Calculated properties

We ran r2SCAN+D4 on BaSr5SSe3Te2 (space group Cm) (-1.6% uniaxial strain along [100]) and found that its strain energy E<sub>s</sub> is 2.252 meV per atom and its uniaxial normal stress (compression negative) is -1.385 GPa.
We ran PET-OMAD-S (machine-learned potential) on BeHg4Se5 (space group I-4) (+1% biaxial strain in the (001) plane) and found that its strain energy E<sub>s</sub> is 0.795 meV per atom and its mean in-plane stress σ<sub>∥</sub> (positive = tensile) is 0.484 GPa.
We ran PBEsol on Al<sub>2</sub>In<sub>2</sub>P<sub>3</sub>Sb (space group R3m) (+2% biaxial strain in (11-20), no Poisson relaxation) and found that its strain energy E<sub>s</sub> is 9.513 meV per atom and its mean in-plane stress σ<sub>∥</sub> (positive = tensile) is 2.932 GPa.
We ran MACE-MPA-0 (machine-learned potential) on BiMgO<sub>3</sub> (space group R-3) ((10-10)-plane biaxial strain: +1%) and found that its strain energy E<sub>s</sub> is 1.910 meV per atom and its mean in-plane stress σ<sub>∥</sub> (positive = tensile) is 2.178 GPa.
When ZnCdMgO<sub>3</sub> (space group P-3m1) (-2% uniaxial strain parallel to [0001]) is calculated with r2SCAN, the strain energy E<sub>s</sub> is 3.232 meV per atom and the uniaxial normal stress (compression negative) is -4.791 GPa.
When SnGeSiO6 (space group P312) (-1.5% biaxial strain in the (0001) plane) is calculated with optB88-vdW, the strain energy E<sub>s</sub> is 7.085 meV per atom and the mean in-plane stress σ<sub>∥</sub> (positive = tensile) is -7.437 GPa.
We ran PBEsol on CuPN2 (space group I-42d) (+1.5% uniaxial strain along [110]) and found that its strain energy E<sub>s</sub> is 1.707 meV per atom and its uniaxial normal stress (compression negative) is 3.972 GPa.
When GaGeP (space group P3m1) (under +3% shear between [0001] and [11-20]) is calculated with r2SCAN, the strain energy E<sub>s</sub> is 3.008 meV per atom and the σ<sub>shear</sub> is 1.520 GPa.
We ran MACE-MPA-0 (machine-learned potential) on Pd<sub>3</sub>Nb<sub>2</sub> (space group Immm) (+3% uniaxial strain parallel to [010]) and found that its strain energy E<sub>s</sub> is 6.767 meV per atom and its uniaxial normal stress (compression negative) is 4.605 GPa.
We ran PET-OMat-S (machine-learned potential) on D022 Ni<sub>3</sub>Ta (space group I4/mmm) ((001)-plane biaxial strain: -3.6%) and found that its strain energy E<sub>s</sub> is 35.75 meV per atom and its mean in-plane stress σ<sub>∥</sub> (positive = tensile) is -13.72 GPa.
We ran rigid-ion Morse (force field) on ZnMg<sub>5</sub>O<sub>6</sub> (space group R32) ((0001)-plane biaxial strain: +0.5%) and found that its strain energy E<sub>s</sub> is 0.448 meV per atom and its mean in-plane stress σ<sub>∥</sub> (positive = tensile) is 1.268 GPa.
We ran r2SCAN on ZnBaBO<sub>3</sub>F (space group P-6) (+3% biaxial strain in (11-20), no Poisson relaxation) and found that its strain energy E<sub>s</sub> is 14.00 meV per atom and its mean in-plane stress σ<sub>∥</sub> (positive = tensile) is 5.065 GPa.
We ran PBEsol on InTlSeCl<sub>6</sub> (space group I-4) (-2.4% uniaxial strain parallel to [001]) and found that its strain energy E<sub>s</sub> is 0.857 meV per atom and its uniaxial normal stress (compression negative) is -0.436 GPa.
We ran PBEsol on Ga<sub>5</sub>N<sub>2</sub>As<sub>2</sub>Sb (space group R3m) ((0001)-plane biaxial strain: -1%) and found that its strain energy E<sub>s</sub> is 1.886 meV per atom and its mean in-plane stress σ<sub>∥</sub> (positive = tensile) is -1.637 GPa.
We ran HSEsol on Cu<sub>2</sub>Hf (space group P6/mmm) ((0001)-plane biaxial strain: +2.25%) (remark: doubtful) and found that its strain energy E<sub>s</sub> is 14.31 meV per atom.
When HgSnS<sub>2</sub> (space group P3m1) (+0.5% uniaxial strain parallel to [11-20]) is calculated with PBEsol (remark: doubtful: it relaxed to a cell whose proportions differ from the given one's by over 8%), the strain energy E<sub>s</sub> is 0.142 meV per atom and the uniaxial normal stress (compression negative) is 0.343 GPa.